DFT results

When bis(cyclopentadienyl)dihydridomolybdenum adsorbed on TiN(111), with a full layer of O in the places of the next N, and H on one O in three (0.93 nm² cell) is calculated with r²SCAN+rVV10, the shortest distance from the molecule's Mo to the surface's H is 2.61 Å and the net Bader charge of the adsorbed molecule is 0.07 e.